We ran r2SCAN meta-GGA on an O vacancy with added H and OH near the interface of SiO2 on Si(001) (model 3) (distance from interface 1 into the amorphous SiO$_{2}$: 0.4 Å) (remark: one site in one model; a lower structure may be missing; its depth differs with its charge; not checked against measurements) and found that its passivation energy with atoms taken from or released to H$_{2}$ and O$_{2}$ molecules, E$_{F}$ at mid-gap of Si (negative exothermic) is -3.95 eV and its passivation reaction energy (negative if exothermic) from H2O (Fermi level at mid-gap of Si) is -1.47 eV.
We ran r2SCAN meta-GGA on a Zn atom (neighbours O at 1.95, 1.96 and 1.98 Å; nearest metal Zn at 2.64 Å; 2.03 Å from the defect) at an O vacancy holding one H (charge 0; as H on metal; the missing O was bonded to 1 In and 3 Zn; nearest metals Zn at 2.0 Å, Zn at 2.3 Å, Zn at 2.3 Å, In at 2.4 Å and Zn at 2.7 Å) in amorphous In-Zn-O with In:Zn = 1:2 (remark: a learned potential made the glass; it may ionize in a larger cell; this form is never the stable one in HSE06) and found that its s-orbital spin population in the atom's PAW sphere is 0.048 electrons, its p-electron spin moment of the atom within its PAW sphere is 0.049 electrons and its d-orbital spin population in the atom's PAW sphere is 0.012 electrons.
We ran PBEsol on HSE06 geometries on the $\mathrm{Ga_{Zr}}$ defect in monoclinic zirconium oxide (P2$_{1}$/c, monoclinic) (charge +1, spin 1, about C1 symmetry, nucleus: Zr with 7 O at 2.06 to 2.27 Å, 3.72 Å from the atom with the most spin) (remark: a lower, rearranged state exists) and found that its Voronoi spin population of the atom is -0.016 electrons.
When Cd on Al's site in NbAl3 (I4/mmm) (the lowest of the inequivalent sites, rich limits set by the pure elements or spontaneous vacancies, ignoring other compounds) is calculated with PBEsol on r2SCAN geometries (remark: not checked against measurements), the heat of solution of bulk cadmium at the Nb-rich limit is 0.47 eV and the heat of solution of bulk cadmium at the Al-rich limit is 1.04 eV.
We ran r2SCAN on r2SCAN+rVV10 geometries on a free-standing (101) film of 6 cation layers cut from anatase (I41/amd) TiO2 (2×1 cell, bare, doped with 1 Hf for Ti per 39 Å² cell, dopants in the outermost cation layer) (remark: not checked against measurements) and found that its solution energy (taking up monoclinic HfO2 and giving off rutile TiO2) is 0.455 eV per Hf and its vacuum-level step change ΔΔE_vac (doped minus undoped, dopant side minus opposite side) is 0.16 eV.
When the reaction HCHO* → CH2* + O* on Ru(0001) precovered with 1.3 dmbd per nm² (1.59 nm² cell, dmbd: 2,3-dimethylbutadiene) is calculated with harmonic transition-state theory on r2SCAN+rVV10//rev-vdW-DF2 (remark: the same calculation in rev-vdW-DF2 missed its lab check on clean surfaces' barriers), the log10(k$_{1}$/s⁻¹), forward step, T = 200 °C is 3.2, the log10(k$_{1}$/s⁻¹), forward step, T = 300 °C is 5.0, the log10(k$_{1}$/s⁻¹), forward step, T = 400 °C is 6.3 and the log10 of the reverse reaction rate per site in s⁻¹ at unit coverages and 300 °C is -6.7.
We ran r2SCAN meta-GGA on the ($\mathrm{Nb_{Hf}}$–$\mathrm{Sr_{Hf}}$) defect complex in m-hafnium dioxide (most stable geometry for each charge state) (remark: the supercell may bias an open shell's anisotropy; not checked against measurements) and found that its dΔE_f/dε for (001) in-plane biaxial strain (positive in tension), q = -2, ε$_{F}$ = 0 at the VBM is -294 meV/% and its slope of defect formation energy vs. tensile strain, uniaxial stress along [100], charge -2, Fermi level at the valence band edge is -157 meV/%.
When a Zn atom (neighbours O at 1.90, 1.90, 2.10 and 2.19 Å; nearest metal Zn at 3.05 Å; 4.84 Å from the defect) at an O vacancy holding one H (charge 0; as H on metal; the missing O was bonded to 1 Ga and 3 Zn; nearest metals Zn at 1.8 Å, Zn at 1.9 Å, Ga at 1.9 Å, Ga at 2.9 Å and Zn at 3.0 Å) in amorphous Ga-Zn-O with Ga:Zn = 1:1 is calculated with HSE06 on r2SCAN geometries (remark: a learned potential made the glass; it may ionize in a larger cell; this form is never the stable one in HSE06), the s-orbital spin population in the atom's PAW sphere is 0.007 electrons, the p-electron spin moment of the atom within its PAW sphere is 0.002 electrons and the d-orbital spin population in the atom's PAW sphere is 0.001 electrons.
We ran rev-vdW-DF2 on the band of the Al-O stretch of OH bonded to two Al and Hf (mixed with the Hf-O stretch of OH bonded to Hf; one mode per cell) at the reacting site after the step O-HfCl3* + H2O → O-HfCl2(OH)* + HCl (earlier: HfCl4 binds at O-H and loses Cl as HCl) on hydroxylated α-Al$_{2}$O$_{3}$(0001) slab bearing 15.3 bridging OH per square nanometer of surface (cell area 1.4 nm²) (remark: such values missed their lab check in r2SCAN+rVV10; the product may have lower forms; less sure, as it couples to atoms that were held) and found that its harmonic vibrational wavenumber ν̃ is 636 cm-1.
We ran r2SCAN + T-matrix and Boltzmann transport on the $\mathrm{Pb_{C}}$ defect in β-carborundum (defect conc. 1E20/cm3, q = +3, 3 unpaired e⁻, excl. free-carrier scattering) (remark: this method missed its lab check on dopants that give free carriers; the defect's scattering is probably a little low; leaves out scattering by the defect's spin or reorientation) and found that its phonon thermal conductivity at 300 K with defect-induced force-constant changes but no mass difference is 256 W/mK.
When the SiH$_{2}$I$_{2}$* → SiH$_{2}$I* + I* step on CsCl-type RuSi(110) with Ru/Si termination and a CO precoverage of 6.2 nm⁻² (surface cell area 0.97 nm²) is calculated with optB88-vdW//rev-vdW-DF2 (remark: not checked against measurements; it may split as it lands), the reaction energy with each species adsorbed separately is -0.99 eV.
We ran harmonic transition-state theory on rev-vdW-DF2 on the reaction Ir(hfac)(CO)2* → Ir(hfac)(CO)* + CO* on Ir(111) precovered with 5.6 NH per nm² (1.61 nm² cell, hfac: hexafluoroacetylacetonate) (remark: this method missed its lab check on clean surfaces' barriers; the layer has a lower arrangement that the search missed; the barrier may be too high, as the path starts above the reactants' lowest state; counts from the reactant's rearranged layer; the top may be too high, as its layer is in a higher form than the reactant's; the search may have missed a lower arrangement of the layer; may be too fast, as any rise to the separated fragments isn't counted) and found that its log10 of the reactive sticking probability at 300 °C, assuming no blocking by the layer is 0.0.
When the ($\mathrm{C_{O}}$–$\mathrm{Ge_{Ga}}$) defect complex in monoclinic gallia (charge 0, spin 1/2, on the Ga site with 4 O at a mean 1.84 Å and the O site with 3 Ga at a mean 1.87 Å, about C1 symmetry, nucleus: O with 1 Ge at 1.81 Å and 3 Ga at 2.03 to 2.22 Å, 2.96 Å from the atom with the most spin) is calculated with HSE06 hybrid DFT, the atomic p spin population ρ$_{p}$ (PAW sphere) is 0.007 electrons.
We ran RPBE//rev-vdW-DF2 on SiH$_{2}$I* on Si-terminated tetragonal WSi$_{2}$(112) with O* preadsorbed at 12.9 nm⁻² (surface cell area 1.24 nm²) (remark: the same calculation in rev-vdW-DF2 missed its lab check on clean surfaces; the surface itself rearranges; an adsorbed state may be short-lived; may include a further rebuilding of the surface) and found that its adsorption energy penalty vs. the clean surface (positive = weaker binding) is 0.91 eV.
When an O atom (bonded to 1 In and 2 Ga; 3.64 Å from the defect) at interstitial H (charge -1; as H on metal; nearest metals Ga at 1.6 Å, Ga at 2.9 Å, In at 3.4 Å, In at 3.4 Å and Ga at 3.5 Å) in amorphous In-Ga-O with In:Ga = 1:5 is calculated with HSE06 on r2SCAN geometries (remark: such values missed their lab check; a learned potential made the glass; usually not the lowest form at this charge), the C_Q(¹⁷O) is 5.56 MHz.
We ran HSE06 ΔSCF on r2SCAN geometries on an O atom (neighbours Ga at 1.84 Å (which has 4 O), Ga at 1.88 Å (4 O), In at 2.15 Å (6 O)) in a-InGaZnO (In:Ga:Zn = 1:4:1) (quenched sample no. 8, free of defects) (remark: not checked against measurements; a learned potential made the glass) and found that its O 1s core-level binding energy shift relative to the O average in the defect-free film is -0.13 eV.